DFT results

KCuMgSiS4 [Pc] by DFT (r2SCAN) -> electronic contribution to the dielectric constant 4.70, lowest optical phonon frequency at Γ 48 1/cm, highest Γ-point phonon frequency including LO–TO splitting 557 1/cm